Calculated properties

At the DD-PBE0 on HSE06 geometries level, a pair made of a N-for-O substitution and a N-for-O substitution in sapphire (Al$_{2}$O$_{3}$) (charge +1, spin 1/2, about C1 symmetry, nucleus: N with 1 N at 1.42 Å and 3 Al at 1.93 to 2.05 Å, part of the defect and with the most spin) shows an isotropic ¹⁴N hyperfine coupling a of 22.6 MHz, an axial ¹⁴N hyperfine coupling b (A∥ = a + 2b) of 29.9 MHz, a quadrupole coupling eQVzz/h of ¹⁴N of -5.25 MHz and a net spin on the atom (in its Voronoi cell) of 0.570 electrons. According to DD-PBE0 on HSE06 geometries, Ni at an interstitial site in hexagonal GaN (charge +2, spin 1, about C3v symmetry, nucleus: N with 4 Ga at 2.01 to 2.06 Å and 1 Ni at 2.08 Å, 2.08 Å from the atom with the most spin, mean of 3 alike) has an isotropic ¹⁴N hyperfine coupling a of 9.04 MHz, an axial ¹⁴N hyperfine coupling b (A∥ = a + 2b) of 2.07 MHz, a quadrupole coupling eQVzz/h of ¹⁴N of 0.86 MHz and a net spin on the atom (in its Voronoi cell) of 0.063 electrons. According to r2SCAN on HSE06 geometries, a missing Al atom in wurtzite AlN (charge 0, spin 3/2, about C3v symmetry, nucleus: N with 3 Al at 1.86 to 1.88 Å, with the most spin, mean of 3 alike) (remark: in a test radical the isotropic part was over 25% off the all-electron value) has an isotropic ¹⁴N hyperfine coupling a of 16.4 MHz and an axial ¹⁴N hyperfine coupling b (A∥ = a + 2b) of 10.6 MHz. According to r2SCAN on HSE06 geometries, a Ge-for-Si substitution in Si$_{2}$N$_{2}$O [Cmc2$_{1}$, no. 36] (charge -1, spin 1/2, about C1 symmetry, nucleus: N with 2 Si at 1.69 to 1.70 Å and 1 Ge at 1.89 Å, 1.89 Å from the atom with the most spin) (remark: this charge is never the stable one; in a test radical the isotropic part was over 25% off the all-electron value) has an isotropic ¹⁴N hyperfine coupling a of 26.5 MHz and an axial ¹⁴N hyperfine coupling b (A∥ = a + 2b) of 2.10 MHz. At the DD-PBE0 on HSE06 geometries level, Cr on Si's site in beta-Si3N4 [P63/m] (charge -2, spin 2, about Cs symmetry, nucleus: N with 2 Si at 1.64 Å and 1 Cr at 2.00 Å, 2.0 Å from the atom with the most spin, mean of 2 alike) shows an isotropic ¹⁴N hyperfine coupling a of -1.25 MHz, an axial ¹⁴N hyperfine coupling b (A∥ = a + 2b) of -0.26 MHz, a quadrupole coupling eQVzz/h of ¹⁴N of 1.18 MHz and a net spin on the atom (in its Voronoi cell) of 0.063 electrons. According to PBEsol on HSE06 geometries, a pair made of H at an interstitial site and a missing B atom in h-BN (at the measured lattice, charge 0, spin 1, about C2v symmetry, nucleus: N with 3 B at 1.44 to 1.45 Å, 2.36 Å from the atom with the most spin, mean of 2 alike, the lower in isotropic coupling's size of 2 such) has an isotropic ¹⁴N hyperfine coupling a of 5.73 MHz, an axial ¹⁴N hyperfine coupling b (A∥ = a + 2b) of 1.74 MHz, a quadrupole coupling eQVzz/h of ¹⁴N of -0.21 MHz and a net spin on the atom (in its Voronoi cell) of 0.054 electrons. According to DD-PBE0 on HSE06 geometries, a pair made of a missing Zn atom and a N-for-O substitution in InGaZnO$_{4}$ [P2/m, no. 10] (Ga and Zn ordered in rows, charge -2, spin 1/2, on the O site with 2 Ga and 2 Zn at a mean 2.03 Å, about Cs symmetry, nucleus: N with 2 Ga at 1.90 Å and 1 Zn at 1.95 Å, part of the defect and with the most spin) has an isotropic ¹⁴N hyperfine coupling a of 34.7 MHz, an axial ¹⁴N hyperfine coupling b (A∥ = a + 2b) of 41.6 MHz, a quadrupole coupling eQVzz/h of ¹⁴N of 4.23 MHz and a net spin on the atom (in its Voronoi cell) of 0.908 electrons. According to DFT-HSE06, N at an interstitial site in monoclinic ZrO$_{2}$ (charge +2, spin 1/2, about C1 symmetry, nucleus: N with 2 O at 1.35 to 1.36 Å and 3 Zr at 2.41 to 2.93 Å, part of the defect and with the most spin) has an isotropic ¹⁴N hyperfine coupling a of 44.6 MHz, an axial ¹⁴N hyperfine coupling b (A∥ = a + 2b) of 42.3 MHz, a quadrupole coupling eQVzz/h of ¹⁴N of 5.12 MHz, a field-gradient asymmetry η of 0.38, a net spin on the atom (in its Voronoi cell) of 0.670 electrons and a net s spin on the atom (in its PAW sphere) of 0.024 electrons. According to r2SCAN on HSE06 geometries, a pair made of a missing Zn atom and a N-for-O substitution in wurtzite ZnO (charge 0, spin 1/2, about C1 symmetry, nucleus: N with 1 O at 1.37 Å and 2 Zn at 1.99 Å, part of the defect and with the most spin) (remark: this charge is never the stable one; in a test radical the isotropic part was over 25% off the all-electron value) has an isotropic ¹⁴N hyperfine coupling a of 63.6 MHz and an axial ¹⁴N hyperfine coupling b (A∥ = a + 2b) of 36.3 MHz. According to PBEsol on HSE06 geometries, a pair made of Cu at an interstitial site and a N-for-O substitution in alpha-quartz SiO$_{2}$ (charge -1, spin 1/2, about C1 symmetry, nucleus: N with 2 Si at 1.64 Å and 1 Cu at 1.90 Å, part of the defect, 1.9 Å from the atom with the most spin) (remark: this charge is never the stable one) has an isotropic ¹⁴N hyperfine coupling a of 16.0 MHz, an axial ¹⁴N hyperfine coupling b (A∥ = a + 2b) of 2.08 MHz, a quadrupole coupling eQVzz/h of ¹⁴N of -1.45 MHz and a net spin on the atom (in its Voronoi cell) of 0.041 electrons.